Crystal, Space group, System, measured, Functional, Remark, Result
B6P5As, "Cm, no. 8", +1.12% [001]/[010] shear strain, -, evGW@r2SCAN, -, computed electronic band gap 1.90 eV
Ta3Pd, "Cmmm, no. 65", at 8 GPa, -, HSE12s, -, cell volume per atom 16.5 Å³ per atom
Cu3AgPb2Te6, "P1, no. 1", -1.5% strain applied along the [001] axis, -, HSE06, -, computed electronic band gap 0.00 eV
Nb3PtS6Se2, "P3m1, no. 156", -, -, HSE06, -, computed electronic band gap 0.00 eV
Li4HF3, "Pm-3m, no. 221", -, -, r2SCAN, doubtful: the differences between the cells may be largely numerical noise or rounding, directional harmonic mean hole mass ⟨1/m_h*⟩⁻¹ 2.082 m0
Co3Pt4Cu5, "P3m1, no. 156", "+1.5% strain along [11-20], no Poisson relaxation", -, HISS, -, N(E) within ~0.4 eV of E_F 0.298 states/eV per atom; spin polarization P close to the Fermi level 3.04 %; largest local magnetic moment (spin contribution) 2.430 Bohr magnetons
wurtzite indium monoantimonide, -, at 1 GPa, "InSb (zincblende, F-43m) at ambient pressure: band gap = 0.18 eV (298 K)", HSE06, -, computed lowest direct band-gap energy E_dir 0.444 eV
Au2ScInS4, "P2221, no. 17", -, -, HSE06, -, computed lowest direct band-gap energy E_dir 2.365 eV
Rb2MgCaF6, "Fm-3m, no. 225", -, -, PET-MAD-S 1.6 (machine-learned potential), -, E_f -3.67 eV atom⁻¹
BaSrMgGa2As4, "Cm, no. 8", -, -, r2SCAN, -, lattice parameter a 15.85 angstrom; length of lattice vector b 4.037 angstrom; c-axis lattice parameter 7.436 angstrom; ρ 5.078 g/cm³; mean NN distance 2.668 angstrom; conventional unit-cell parameter β 108.8 deg
gamma-Cu3Sn, -, -, -, HSE03, -, N(E) within ~0.2 eV of E_F 0.177 states/eV per atom; average Fermi velocity 14.76 10⁵ m/s
In2Ga2N3As, Pm, -, -, PBEsol, without LO-TO splitting, highest optical phonon frequency at Γ 658 cm⁻¹
TcPt3O6, "Cmmm, no. 65", -, -, PBEsol, -, E_f -0.56 eV atom⁻¹
Ti5Co4Pt, P4/mmm, -, -, PBEsol, -, E_f -0.50 eV atom⁻¹
HfNb3Si2Ge2, "Pm, no. 6", -, -, PET-MAD-S 1.6 (machine-learned potential), -, incompressibility 160 GPa
skippenite (Bi2Se2Te), -, +3.6% strain applied along the [0001] axis, -, LDA, -, lowest photon energy hν with α ≥ 10 μm⁻¹ 1.250 eV; optical reflectance for 589 nm light 60.12 %; index of refraction n for 589 nm light 5.410; optical constant k at λ = 589 nm 3.631; index of refraction n for 193 nm light 1.003; optical constant k at λ = 193 nm 1.188
SbAsTe3, "P21/m, no. 11", lattice parameters set to BiAsTe3 values, -, r2SCAN, -, computed electronic band gap 0.32 eV
Cu2HgSiSeTe3, Cm, +3% biaxial strain in the (100) plane, -, HSE06, -, computed lowest direct band-gap energy E_dir 0.556 eV
K2MnGeF6, "R-3, no. 148", "(0001) biaxial strain, ε = -2%", -, PET-OMat-S (machine-learned potential), -, E_strained − E_unstrained 3.641 meV per atom; mean in-plane stress σ_∥ (positive = tensile) -1.792 GPa
Fe2Pd3Pt2Ni, "Amm2, no. 38", -4.5% strain applied along the [010] axis, -, PBEsol+SOC, -, N(E) within ~0.2 eV of E_F 0.969 states/eV per atom; largest local magnetic moment (spin contribution) 2.869 Bohr magnetons; largest orbital moment magnitude on any atom 0.069 Bohr magnetons
Al5P2Bi3, Imm2, -, -, LDA, doubtful: it includes the strain energy of another functional's geometry, E_f -0.13 eV atom⁻¹
YTiVIr2, "I-4m2, no. 119", -, -, r2SCAN, -, N(E) within ~0.2 eV of E_F 0.717 states/eV per atom
YAuSnS3, Cmcm, "+1.5% biaxial strain in the (001) plane, other dimensions held", -, r2SCAN, -, mean NN distance 2.524 angstrom; shortest center-to-vertex distance in the Au coordination polyhedron 2.328 angstrom; longest Au–X distance (X = first-shell neighbor) 2.328 angstrom
Mg2Al6N, "Fm-3m, no. 225", -, -, HSE06, -, E_f 0.14 eV atom⁻¹